First-principles data

crystal & case & functional & remark & BE(Si 2p3/2) relative to E_vac of the surface prior to adsorption (single-line experimental calibration) [eV] & E_B(Si 2p3/2) − E_B(substrate Si 2p3/2) [eV] \\
\hline
pristine β-Si₃N₄(0001) & surface Si atom (bonded to 3 N and H; 0.4 Å below the adsorbate-free surface's top heavy atom) beside intact adsorbed Sn(NMe2)4, adsorbed at a surface density of 0.67 × 10¹⁴ per cm² & PBEsol ΔSCF on r2SCAN+rVV10 geometries & its lab check passed, but had no case like this; the surface is metastable, as it has a lower form & 106.55 & -0.18 \\